optB88-vdW//rev-vdW-DF2 predicts that the reaction I2* → 2 I* on Al-terminated γ-TiAl(110) (remark: the same calculation in rev-vdW-DF2 missed its lab check; the saddle is mainly another motion than the bond's breaking) has a reaction barrier measured from the adsorbed reactant of 0.14 eV and a saddle-point energy with respect to the gaseous reactant of -1.20 eV.